Computed values

Calculations on interstitial H in amorphous In2O3 (in cells of 150 atoms) with HSE06 + transition-state theory with r²SCAN prefactors (remark: a learned potential made the glass; the activation energy is too high, to judge by measurements on In-Ga-Zn oxides) yield a standard deviation over samples of the activation energy of the defect's diffusivity (charge +1, 100 to 400 °C) of 0.14 eV.